formula  system  theory  remark  result
gaseous 2-C4F8  name: (E)-octafluoro-2-butene  B2GP-PLYP-D3(BJ)//ωB97X-D3(BJ)  -  ionisation energy (vertical) 11.52 eV; first adiabatic ionization energy 10.84 eV
gaseous Y(EtCp)2  name: bis(ethylcyclopentadienyl)yttrium  B2GP-PLYP-D3(BJ)//ωB97X-D3(BJ)  not checked against measurements  ionisation energy (vertical) 4.57 eV; adiabatic ionization potential with rearrangement of the cation 4.17 eV; vertical electron affinity 0.17 eV; adiabatic electron affinity EA_ad 0.29 eV; VDE of the anion 0.28 eV
gaseous GaMe2(Me-amd)  name: (N,N'-dimethylacetamidinato)dimethylgallium  ωB97M-V//ωB97X-D3(BJ)  not checked against measurements  ionisation energy (vertical) 7.70 eV; first adiabatic ionization energy 7.38 eV
gaseous Zr(iPr)Cl3  name: trichloro(isopropyl)zirconium  r²SCAN-D4//ωB97X-D3(BJ)  not checked against measurements  ionisation energy (vertical) 8.95 eV; first adiabatic ionization energy 8.21 eV; vertical electron affinity 0.56 eV; adiabatic electron affinity EA_ad 1.12 eV; VDE of the anion 1.65 eV
gaseous Cr(PF3)2  name: bis(trifluorophosphine)chromium  B2GP-PLYP-D3(BJ)//ωB97X-D3(BJ)  not checked against measurements; spin-contaminated  ionisation energy (vertical) 6.67 eV; first adiabatic ionization energy 5.26 eV; vertical electron affinity 1.25 eV; adiabatic electron affinity EA_ad 1.42 eV; VDE of the anion 1.63 eV
gaseous ScCl2(OMe)  name: dichloro(methoxo)scandium  ωB97M-V//ωB97X-D3(BJ)  not checked against measurements  ionisation energy (vertical) 10.86 eV; first adiabatic ionization energy 10.08 eV; vertical electron affinity 0.94 eV; adiabatic electron affinity EA_ad 1.24 eV; VDE of the anion 1.46 eV
gaseous Mo(NtBu)2(NMe2)2  name: bis(tert-butylimido)bis(dimethylamido)molybdenum  PBE0-D3(BJ)//ωB97X-D3(BJ)  not checked against measurements  ionisation energy (vertical) 6.76 eV; first adiabatic ionization energy 6.72 eV; adiabatic electron affinity EA_ad 0.36 eV; VDE of the anion 1.30 eV
gaseous Ir(PH3)  name: (phosphine)iridium  CCSD(T)//ωB97X-D3(BJ)  not checked against measurements  ionisation energy (vertical) 7.61 eV; first adiabatic ionization energy 7.49 eV; vertical electron affinity 0.60 eV
gaseous MoMe3  name: trimethylmolybdenum  r²SCAN-D4//ωB97X-D3(BJ)  not checked against measurements  ionisation energy (vertical) 7.59 eV; first adiabatic ionization energy 7.39 eV; vertical electron affinity 0.14 eV
gaseous H2CS  name: thioformaldehyde  B2GP-PLYP-D3(BJ)//ωB97X-D3(BJ)  -  ionisation energy (vertical) 9.28 eV; first adiabatic ionization energy 9.24 eV
gaseous Hf(OMe)  name: methoxohafnium  ωB97M-V//ωB97X-D3(BJ)  not checked against measurements; spin-contaminated  ionisation energy (vertical) 6.27 eV
gaseous ScFCl2  name: dichlorofluoroscandium  PBE0-D3(BJ)//ωB97X-D3(BJ)  not checked against measurements  ionisation energy (vertical) 11.41 eV; first adiabatic ionization energy 10.72 eV; vertical electron affinity 1.39 eV; adiabatic electron affinity EA_ad 1.58 eV; VDE of the anion 1.88 eV
gaseous SeCl(OEt)  name: chloro(ethoxo)selenium  PBE0-D3(BJ)//ωB97X-D3(BJ)  not checked against measurements  ionisation energy (vertical) 8.78 eV; first adiabatic ionization energy 8.45 eV; vertical electron affinity 0.18 eV; adiabatic electron affinity EA_ad 1.71 eV; VDE of the anion 3.33 eV
gaseous InMeF  name: fluoro(methyl)indium  CCSD(T)//ωB97X-D3(BJ)  not checked against measurements  ionisation energy (vertical) 8.17 eV; first adiabatic ionization energy 7.20 eV; vertical electron affinity 1.64 eV; adiabatic electron affinity EA_ad 1.96 eV; VDE of the anion 2.13 eV
gaseous InMe2(CF3)  name: dimethyl(trifluoromethyl)indium  PBE0-D3(BJ)//ωB97X-D3(BJ)  not checked against measurements  ionisation energy (vertical) 9.54 eV; first adiabatic ionization energy 8.26 eV; vertical electron affinity 0.19 eV; adiabatic electron affinity EA_ad 0.91 eV; VDE of the anion 1.78 eV
gaseous AlMe2(iPr)  name: isopropyldimethylaluminium  r²SCAN-D4//ωB97X-D3(BJ)  this method's mean absolute error is over its lab check's limit  ionisation energy (vertical) 8.43 eV
gaseous MoH  name: molybdenum monohydride  ωB97M-V//ωB97X-D3(BJ)  not checked against measurements  ionisation energy (vertical) 7.49 eV; first adiabatic ionization energy 7.48 eV; vertical electron affinity 0.51 eV
gaseous TiCl2(NMe2)2  name: dichlorobis(dimethylamido)titanium  r²SCAN-D4//ωB97X-D3(BJ)  not checked against measurements  ionisation energy (vertical) 8.31 eV; first adiabatic ionization energy 7.56 eV; vertical electron affinity 0.46 eV; adiabatic electron affinity EA_ad 1.13 eV; VDE of the anion 1.46 eV
gaseous ZrF(NH2)  name: amidofluorozirconium  r²SCAN-D4//ωB97X-D3(BJ)  not checked against measurements; a ground state's spin is unsure  ionisation energy (vertical) 6.75 eV; first adiabatic ionization energy 6.46 eV; vertical electron affinity 0.56 eV; adiabatic electron affinity EA_ad 0.57 eV
gaseous ZrCpH3  name: (cyclopentadienyl)trihydridozirconium  PBE0-D3(BJ)//ωB97X-D3(BJ)  not checked against measurements  ionisation energy (vertical) 9.45 eV; adiabatic ionization potential with rearrangement of the cation 7.06 eV; vertical electron affinity 0.28 eV; adiabatic electron affinity EA_ad 0.66 eV; VDE of the anion 0.93 eV
gaseous PH2(SiH3)  name: (silyl)phosphine  PBE0-D3(BJ)//ωB97X-D3(BJ)  not checked against measurements  ionisation energy (vertical) 9.78 eV; first adiabatic ionization energy 8.90 eV
gaseous Ru(NH2)  name: amidoruthenium  r²SCAN-D4//ωB97X-D3(BJ)  not checked against measurements  ionisation energy (vertical) 7.24 eV; first adiabatic ionization energy 7.26 eV; vertical electron affinity 0.78 eV
gaseous La(SMe)3  name: tris(methanethiolato)lanthanum  PBE0-D3(BJ)//ωB97X-D3(BJ)  not checked against measurements  ionisation energy (vertical) 8.06 eV; first adiabatic ionization energy 7.51 eV; vertical electron affinity 0.85 eV; adiabatic electron affinity EA_ad 0.93 eV; VDE of the anion 1.01 eV
gaseous CrO2Br2  name: dibromodioxochromium  PBE0-D3(BJ)//ωB97X-D3(BJ)  not checked against measurements; the double hybrid and the other functionals disagree  ionisation energy (vertical) 10.82 eV; adiabatic ionization potential with rearrangement of the cation 10.67 eV; vertical electron affinity 3.53 eV; adiabatic electron affinity EA_ad 3.99 eV; VDE of the anion 4.33 eV